Simulation summary

formula & system & theory & remark & result \\
\hline
isolated Ba⁰–Ta⁰ atom pair & unrestricted formalism, lowest electronic state obtained & scalar-relativistic Hartree-Fock & unlike r2SCAN's & net number of unpaired spins (1.6 Å apart) 5; net number of unpaired spins (1.8 Å apart) 5; net number of unpaired spins (2.6 Å apart) 7 \\
isolated Al⁰–Y⁰ atom pair & unrestricted formalism, lowest electronic state obtained & scalar-relativistic Hartree-Fock & unlike r2SCAN's & net number of unpaired spins (0.8 Å apart) 2; net number of unpaired spins (1.2 Å apart) 4; net number of unpaired spins (1.8 Å apart) 2; net number of unpaired spins (2 Å apart) 4; net number of unpaired spins (2.2 Å apart) 4 \\
isolated As⁰–Xe⁰ atom pair & unrestricted formalism, lowest electronic state obtained & scalar-relativistic r2SCAN & - & net number of unpaired spins (0.3 Å apart) 3; net number of unpaired spins (0.35 Å apart) 1; net number of unpaired spins (0.4 Å apart) 3; net number of unpaired spins (0.45 Å apart) 3; net number of unpaired spins (0.6 Å apart) 5; net number of unpaired spins (0.7 Å apart) 3 \\
isolated Xe⁰–Bi⁰ atom pair & unrestricted formalism, lowest electronic state obtained & scalar-relativistic PBE0 & unlike r2SCAN's & net number of unpaired spins (0.7 Å apart) 7; net number of unpaired spins (0.8 Å apart) 5; net number of unpaired spins (0.9 Å apart) 3; net number of unpaired spins (2.8 Å apart) 1 \\
an isolated pair of neutral Ca and Nb atoms & lowest electronic state found, spin-unrestricted & scalar-relativistic LDA & unlike r2SCAN's & net number of unpaired spins (0.25 Å apart) 1; net number of unpaired spins (1.8 Å apart) 1 \\
isolated Cu⁰–Ta⁰ atom pair & unrestricted formalism, lowest electronic state obtained & scalar-relativistic r2SCAN & - & net number of unpaired spins (1.4 Å apart) 4; net number of unpaired spins (1.5 Å apart) 4; net number of unpaired spins (1.6 Å apart) 4; net number of unpaired spins (1.8 Å apart) 4; net number of unpaired spins (2 Å apart) 4; net number of unpaired spins (2.2 Å apart) 4 \\
isolated Na⁰–Ge⁰ atom pair & unrestricted formalism, lowest electronic state obtained & scalar-relativistic LDA & unlike r2SCAN's & net number of unpaired spins (1.3 Å apart) 1 \\
isolated W⁰–Re⁰ atom pair & unrestricted formalism, lowest electronic state obtained & scalar-relativistic Hartree-Fock & unlike r2SCAN's & net number of unpaired spins (0.6 Å apart) 3 \\
isolated Ti⁰–As⁰ atom pair & unrestricted formalism, lowest electronic state obtained & scalar-relativistic r2SCAN & - & net number of unpaired spins (1.2 Å apart) 3; net number of unpaired spins (1.3 Å apart) 3; net number of unpaired spins (1.4 Å apart) 3; net number of unpaired spins (1.5 Å apart) 3; net number of unpaired spins (1.6 Å apart) 3; net number of unpaired spins (1.8 Å apart) 1 \\
isolated Cl⁰–Ca⁰ atom pair & unrestricted formalism, lowest electronic state obtained & scalar-relativistic LDA & unlike r2SCAN's & net number of unpaired spins (1 Å apart) 1 \\
isolated Sc⁰–Rh⁰ atom pair & unrestricted formalism, lowest electronic state obtained & scalar-relativistic ωB97M-V & unlike r2SCAN's & net number of unpaired spins (0.45 Å apart) 2; net number of unpaired spins (0.5 Å apart) 2 \\
homonuclear pair of neutral rubidium atoms in isolation & unrestricted formalism, lowest electronic state obtained & scalar-relativistic CCSD(T) & unlike r2SCAN's & net number of unpaired spins (0.3 Å apart) 0.00; net number of unpaired spins (1 Å apart) 0.00; net number of unpaired spins (1.2 Å apart) 2; net number of unpaired spins (1.3 Å apart) 0.00 \\
isolated Ti⁰–Ge⁰ atom pair & unrestricted formalism, lowest electronic state obtained & scalar-relativistic r2SCAN & - & net number of unpaired spins (1.3 Å apart) 2; net number of unpaired spins (1.4 Å apart) 2; net number of unpaired spins (1.5 Å apart) 2; net number of unpaired spins (1.6 Å apart) 2; net number of unpaired spins (1.8 Å apart) 2; net number of unpaired spins (2 Å apart) 4 \\
isolated Al⁰–As⁰ atom pair & unrestricted formalism, lowest electronic state obtained & scalar-relativistic MP2 & unlike r2SCAN's & net number of unpaired spins (0.3 Å apart) 0.00; net number of unpaired spins (0.35 Å apart) 0.00; net number of unpaired spins (2 Å apart) 0.00 \\
isolated Ta⁰–Bi⁰ atom pair & unrestricted formalism, lowest electronic state obtained & scalar-relativistic r2SCAN & - & net number of unpaired spins (0.45 Å apart) 2; net number of unpaired spins (0.5 Å apart) 0.00; net number of unpaired spins (0.6 Å apart) 0.00; net number of unpaired spins (0.7 Å apart) 0.00; net number of unpaired spins (0.8 Å apart) 0.00; net number of unpaired spins (0.9 Å apart) 0.00 \\
an isolated pair of neutral Mg and Ba atoms & lowest electronic state found, spin-unrestricted & scalar-relativistic r2SCAN & - & net number of unpaired spins (1.3 Å apart) 2; net number of unpaired spins (1.4 Å apart) 2; net number of unpaired spins (1.5 Å apart) 2; net number of unpaired spins (1.6 Å apart) 2; net number of unpaired spins (1.8 Å apart) 2; net number of unpaired spins (2 Å apart) 2 \\
an isolated pair of neutral N and Rh atoms & lowest electronic state found, spin-unrestricted & scalar-relativistic r2SCAN & - & net number of unpaired spins (1 Å apart) 0.00; net number of unpaired spins (1.1 Å apart) 0.00; net number of unpaired spins (1.2 Å apart) 0.00; net number of unpaired spins (1.3 Å apart) 0.00; net number of unpaired spins (1.4 Å apart) 2; net number of unpaired spins (1.5 Å apart) 2 \\
isolated Rb⁰–Y⁰ atom pair & unrestricted formalism, lowest electronic state obtained & scalar-relativistic r2SCAN & - & net number of unpaired spins (0.8 Å apart) 0.00; net number of unpaired spins (0.9 Å apart) 2; net number of unpaired spins (1 Å apart) 0.00; net number of unpaired spins (1.1 Å apart) 0.00; net number of unpaired spins (1.6 Å apart) 2; net number of unpaired spins (1.8 Å apart) 2 \\
isolated Ca⁰–Ru⁰ atom pair & unrestricted formalism, lowest electronic state obtained & scalar-relativistic MP2 & unlike r2SCAN's & net number of unpaired spins (1.8 Å apart) 0.00 \\
an isolated pair of neutral Ga and Tl atoms & lowest electronic state found, spin-unrestricted & scalar-relativistic Hartree-Fock & unlike r2SCAN's & net number of unpaired spins (0.4 Å apart) 0.00 \\
an isolated pair of neutral Sb and Cs atoms & lowest electronic state found, spin-unrestricted & scalar-relativistic r2SCAN & - & net number of unpaired spins (1.1 Å apart) 0.00; net number of unpaired spins (1.2 Å apart) 0.00; net number of unpaired spins (1.3 Å apart) 0.00; net number of unpaired spins (1.4 Å apart) 0.00; net number of unpaired spins (1.5 Å apart) 0.00; net number of unpaired spins (1.6 Å apart) 0.00 \\
isolated Kr⁰–Sb⁰ atom pair & unrestricted formalism, lowest electronic state obtained & scalar-relativistic r2SCAN & - & net number of unpaired spins (0.3 Å apart) 3; net number of unpaired spins (0.35 Å apart) 3; net number of unpaired spins (0.4 Å apart) 3; net number of unpaired spins (0.45 Å apart) 5; net number of unpaired spins (0.5 Å apart) 5; net number of unpaired spins (0.6 Å apart) 5 \\
isolated Be⁰–Au⁰ atom pair & unrestricted formalism, lowest electronic state obtained & scalar-relativistic r2SCAN & - & net number of unpaired spins (0.45 Å apart) 1; net number of unpaired spins (0.5 Å apart) 1; net number of unpaired spins (0.6 Å apart) 1; net number of unpaired spins (0.7 Å apart) 1; net number of unpaired spins (0.8 Å apart) 1; net number of unpaired spins (0.9 Å apart) 1 \\
isolated Sc⁰–Ba⁰ atom pair & unrestricted formalism, lowest electronic state obtained & scalar-relativistic r2SCAN & - & net number of unpaired spins (1.3 Å apart) 5; net number of unpaired spins (1.4 Å apart) 5; net number of unpaired spins (1.5 Å apart) 3; net number of unpaired spins (1.6 Å apart) 3; net number of unpaired spins (1.8 Å apart) 3; net number of unpaired spins (2 Å apart) 3 \\